Formula	System	Method	Result
monoclinic Ga2O3	Mo(Ga), charge +1, spin 1, on the Ga site with 6 O at a mean 2.00 Å, about C1 symmetry	DFT-HSE06	sum of Ga atomic spin populations 0.05 electrons; sum of Mo atomic spin populations 1.62 electrons; sum of O atomic spin populations 0.32 electrons
GaN	Mn(Ga)-Ge(Ga) complex, charge 0, spin 5/2, about C1 symmetry	PBEsol on HSE06 geometries	sum of Ga atomic spin populations 0.16 electrons; sum of Ge atomic spin populations 0.02 electrons; sum of Mn atomic spin populations 4.35 electrons; sum of N atomic spin populations 0.48 electrons